First-principles data

Calculations on the solute Ru on the (110) surface of W (space group Im-3m) (unreconstructed, with the step along [1-11], on the vicinal (5 4 -1) surface with terraces 11.6 Å wide, one Ru per 8.2 Å of step) with PBEsol (remark: the same calculation in r2SCAN+rVV10 missed its lab check) yield an energetic preference for the best step site over the best terrace site (positive for accumulation at steps) of 0.36 eV, a shift in step-edge energy per unit length for terrace-to-step transfer of ruthenium of -44 meV/Å, a log10 enrichment factor of the preferred step site over the preferred terrace site from dilute-limit Boltzmann statistics at 25 °C of 6.1, a log10 enrichment factor of the preferred step site over the preferred terrace site from dilute-limit Boltzmann statistics at 200 °C of 3.8 and a log10 enrichment factor of the preferred step site over the preferred terrace site from dilute-limit Boltzmann statistics at 400 °C of 2.7.
With r2SCAN+rVV10 on rescaled PBEsol geometries, we obtain for adsorbed atomic N on the (100) surface of TiN (space group Fm-3m) (unreconstructed, with the step along [010], on the vicinal (501) surface with terraces 10.5 Å wide, one N per 8.4 Å of step) (remark: this method missed its lab check) an energetic preference for the best step site over the best terrace site (positive for accumulation at steps) of 2.20 eV, a shift in step-edge energy per unit length for terrace-to-step transfer of nitrogen of -260 meV/Å, a log10 enrichment factor of the preferred step site over the preferred terrace site from dilute-limit Boltzmann statistics at 25 °C of 37.3, a log10 enrichment factor of the preferred step site over the preferred terrace site from dilute-limit Boltzmann statistics at 200 °C of 23.5 and a log10 enrichment factor of the preferred step site over the preferred terrace site from dilute-limit Boltzmann statistics at 400 °C of 16.5.
Calculations on the Al impurity on the (111) surface of metallic rhodium (Rh) (space group Fm-3m, no. 225) ((332) vicinal, no reconstruction, step B (close-packed, triangular microfacet), 12.3 Å terraces, 1 Al/8.0 Å of step) with PBEsol (remark: the same calculation in r2SCAN+rVV10 missed its lab check) yield an energetic preference for the best step site over the best terrace site (positive for accumulation at steps) of 0.21 eV, a shift in step-edge energy per unit length for terrace-to-step transfer of aluminum of -26 meV/Å, a log10 enrichment factor of the preferred step site over the preferred terrace site from dilute-limit Boltzmann statistics at 25 °C of 3.5, a log10 enrichment factor of the preferred step site over the preferred terrace site from dilute-limit Boltzmann statistics at 200 °C of 2.2 and a log10 enrichment factor of the preferred step site over the preferred terrace site from dilute-limit Boltzmann statistics at 400 °C of 1.6.
With r2SCAN+rVV10 on rescaled PBEsol geometries, we obtain for the Pt impurity on the (100) surface of copper (Cu) (space group Fm-3m, no. 225) (Pt line density of one atom per 7.6 Å of ledge, unreconstructed vicinal (9 -1 1) face with ledges along [011] and terraces 11.4 Å across) (remark: this method missed its lab check) an energetic preference for the best step site over the best terrace site (positive for accumulation at steps) of 0.24 eV, a shift in step-edge energy per unit length for terrace-to-step transfer of platinum of -31 meV/Å, a log10 enrichment factor of the preferred step site over the preferred terrace site from dilute-limit Boltzmann statistics at 25 °C of 4.0, a log10 enrichment factor of the preferred step site over the preferred terrace site from dilute-limit Boltzmann statistics at 200 °C of 2.5 and a log10 enrichment factor of the preferred step site over the preferred terrace site from dilute-limit Boltzmann statistics at 400 °C of 1.8.
Calculations on an atomic Si adsorbate on the (110)-oriented surface of molybdenum (Mo) (space group Im-3m, no. 229) (Si line density of one atom per 8.1 Å of ledge, unreconstructed vicinal (5 4 -1) face with ledges along [1-11] and terraces 11.5 Å across) with PBEsol (remark: the same calculation in r2SCAN+rVV10 missed its lab check) yield an energetic preference for the best step site over the best terrace site (positive for accumulation at steps) of 0.81 eV, a shift in step-edge energy per unit length for terrace-to-step transfer of silicon of -99 meV/Å, a log10 enrichment factor of the preferred step site over the preferred terrace site from dilute-limit Boltzmann statistics at 25 °C of 13.7, a log10 enrichment factor of the preferred step site over the preferred terrace site from dilute-limit Boltzmann statistics at 200 °C of 8.6 and a log10 enrichment factor of the preferred step site over the preferred terrace site from dilute-limit Boltzmann statistics at 400 °C of 6.1.